WSeTe (P63mc), sheet, 2 layers | HSE06@PBE | calculated direct band gap 1.111 eV
α′-gallium(III) sulfide(010) surface (#9), film thickness 13.1 Å | HSE06@PBE | calculated direct band gap 2.729 eV; vs expt.: bulk Ga2S3 (Cc): band gap 2.8 eV